formula, case, functional, remark, result
"hydroxylated wurtzite ZnO(0001), with 5.6 bridging OH per nm²", "surface Zn atom (bonded to 4 O; 1.2 Å below the adsorbate-free surface's top heavy atom; one of 2 alike) beside intact adsorbed ClF3, coverage 0.92 per nm²", r²SCAN ΔSCF on r²SCAN+rVV10 geometries, "its lab check passed, but had no case like this; the slab has an unscreened polarization field; partly dissociated, with a bond stretched by over 18%; at best metastable, as a reacted form is lower; a bond of the surface opens", final-state term of ΔEB(Zn 2p3/2) relative to the substrate peak 0.29 eV
reaction Ni(CH2CHCH2)(Cp)* → Ni(CH2CHCH)(Cp)* + H* on Ni/Si-terminated NiSi(111) precovered with 2.6 N(CH3)2 per nm², periodic surface cell of 1.16 square nanometres, rev-vdW-DF2, "this method missed its lab check on clean surfaces' barriers; the layer rearranges into a higher form than its reference, and a lower one may exist; the barrier may be too low, as DFT didn't follow the whole path; it binds differently on the clean surface", "transition-state energy relative to that on the clean surface, both referenced to the gas phase 0.63 eV"